DFT results

HCl-dosed clean amorphous InGaZnO₄, 6.0 HCl/nm², recoil ejection of H2O from the surface, H₂O with 1 O-Ga bond to the surface given 2.936 eV of translational energy straight out along the normal, its O starting 1.87 Å under the highest atom, single run in a 1.16 nm² cell at 0 K by r2SCAN molecular dynamics (remark: may be off, as the trajectory didn't conserve energy well; a learned potential made the glass) -> force pulling the H2O back (at 10.3 fs) 1.97 eV/Å, force pulling the H2O back (at 20.8 fs) 1.54 eV/Å, force pulling the H2O back (at 35.8 fs) 0.85 eV/Å, force pulling the H2O back (at 55.3 fs) 0.45 eV/Å, force pulling the H2O back (at 80.8 fs) 0.20 eV/Å, force pulling the H2O back (at 110.8 fs) 0.04 eV/Å
α-quartz SiO₂(0001), initially bare and closed by siloxane bridges, with 7.0 HF per nm² added, recoil ejection of H2O from the surface, single trajectory, 0.8502 eV kick to the whole H₂O along the outward normal, not covalently bound, O 0.60 Å below the topmost atom, 1.44 nm² surface cell at 0 K by r2SCAN molecular dynamics (remark: may be off, as the trajectory didn't conserve energy well) -> force pulling the H2O back (at 17.8 fs) 0.36 eV/Å, force pulling the H2O back (at 37.3 fs) 0.37 eV/Å, force pulling the H2O back (at 59.8 fs) 0.25 eV/Å, force pulling the H2O back (at 85.3 fs) 0.13 eV/Å